Simulation summary

1. MnFeNi (No. 156), (11-20) surface plane, 6.1 Å slab: MACE-MPA-0 (machine-learned potential) surface formation energy 2.49 J/m^2
2. InAl3As4 (No. 8), (010) surface plane, 10.2 Å slab: PBEsol+D3(BJ) (remark: doubtful: it includes the strain energy of another functional's geometry) surface formation energy 0.98 J/m^2
3. lithium aluminum oxide (LiAlO2) (No. 92), (001) surface plane, 9.4 Å slab: WC surface formation energy 1.85 J/m^2
4. AgTcO4 (I41/a), (001) surface, 5.5 Å film: PBE (remark: doubtful: it includes the strain energy of another functional's geometry) surface formation energy -0.03 J/m^2
5. SiGeO4 (P21), (100) surface, 4.4 Å film: LDA surface formation energy 0.67 J/m^2
6. titanium monosilicide (TiSi) (No. 65), (100) surface plane, 3.7 Å slab: vdW-DF-cx (remark: doubtful: it includes the strain energy of another functional's geometry) surface formation energy 2.02 J/m^2
7. Ni2GeSi (No. 25), (110) surface plane, 4.6 Å slab: PBE surface formation energy 0.81 J/m^2
8. Zn4S3Se (No. 156), (11-20) surface plane, 9.6 Å slab: PBEsol surface formation energy 0.43 J/m^2
9. InGaPSb (No. 160), (11-20) surface plane, 4.3 Å slab: PBE surface formation energy 0.22 J/m^2
10. orthorhombic NiGe (Pnma), (010) surface, 8.6 Å film: LDA (remark: doubtful: it includes the strain energy of another functional's geometry) surface formation energy 1.98 J/m^2
11. Ti2NbN3 (Immm), (001) surface, 13.7 Å film: PBE surface formation energy 2.42 J/m^2
12. C2GeSi5 (No. 8), (010) surface plane, 14.2 Å slab: PBE surface formation energy 0.82 J/m^2